DFT results

With r2SCAN+rVV10 on r2SCAN geometries, we obtain for (111) cleavage through a layer of substitutional Ti on Ir sites in Ir (#225) (3.91 Ti atoms/nm² (1 per 4 primitive surface cells), charge-neutral supercell, cleaved between atomic layers 2.22 Å apart) (remark: not checked against measurements) an ideal work of separation to form two relaxed surfaces of 6.13 J m⁻².